formula  space group  system  method  remark  result
titanium nitride TiN  Fm3̄m  free-standing 1.21 nm diameter [110] nanowire, 36 atoms per unit cell, composition Ti₁₈N₁₈, T = 300 K, transport along the wire axis  r2SCAN  not checked against measurements; magnetic here, unlike the bulk, perhaps spuriously  ballistic conductance for a Fermi level shift of -0.2 eV 4.44 G₀; ballistic conductance for a Fermi level shift of -0.1 eV 2.92 G₀; ballistic conductance for a Fermi level shift of +0.1 eV 4.12 G₀; ballistic conductance for a Fermi level shift of +0.2 eV 5.86 G₀
nickel silicide NiSi  Pnma  free-standing 1.26 nm diameter [001] nanowire, 58 atoms per unit cell, composition Ni₂₉Si₂₉, T = 300 K, transport along the wire axis  r2SCAN  not checked against measurements; partly reconstructed from the ideal cut  Sharvin conductance 5.01 G₀; Sharvin conductance per unit area 0.314 ×10¹⁵ S/m²; ratio of ballistic conductance per cross-sectional area to that of the bulk 0.624; ratio of electrical conductivity to that of the bulk for a common constant relaxation time 0.228
Pt  Fm-3m  free-standing 0.73 nm diameter [111] nanowire, 19 atoms per repeat, 300 K, current along the wire  r2SCAN on rescaled PBEsol geometries  not checked against measurements  Sharvin conductance 4.55 G₀; Sharvin conductance per unit area 0.826 ×10¹⁵ S/m²; ratio of ballistic conductance per cross-sectional area to that of the bulk 0.412; ratio of electrical conductivity to that of the bulk for a common constant relaxation time 0.341; percentage of ballistic conductance carried by majority-spin electrons 54 %
WSi2  I4/mmm  free-standing 1.03 nm diameter [001] nanowire, 48 atoms per repeat, as W16Si32, 300 K, current along the wire  PBEsol on rescaled r2SCAN geometries  not checked against measurements  Sharvin conductance 6.28 G₀; Sharvin conductance per unit area 0.590 ×10¹⁵ S/m²; ratio of ballistic conductance per cross-sectional area to that of the bulk 3.92; ratio of electrical conductivity to that of the bulk for a common constant relaxation time 2.27